Simulation summary

- zinc-blende BP (space group F-43m), Y on B's site: DD-RSH-CAM distance between Y and its nearest neighbor P in the +2 charge state 2.42 angstrom, Y displacement from the ideal lattice site, charge state +2 0.86 angstrom, distance between Y and its nearest neighbor P in the +1 charge state 2.44 angstrom, Y displacement from the ideal lattice site, charge state +1 0.84 angstrom, distance between Y and its nearest neighbor P in the 0 charge state 2.48 angstrom, Y displacement from the ideal lattice site, charge state 0 0.84 angstrom